the gas-phase dissociative electron attachment e⁻ + TiCpH3 → TiCpH2 + H⁻ was studied in r²SCAN-D4//ωB97X-D3(BJ) (remark: not checked against measurements), where its reaction threshold energy from thermochemistry at 0 K equals 1.81 eV.